First-principles data

DFT-HSE06 gives monoclinic F2MgO2 (C2/m, no. 12) a theoretical VBM–CBM gap of 4.4 eV. DFT-r2SCAN predicts that orthorhombic niobium nickel antimonide NbNiSb (Pnma, no. 62) has a real relative permittivity (n² − k²) at 633 nm of 4.0 and an ε″(633 nm) of 20.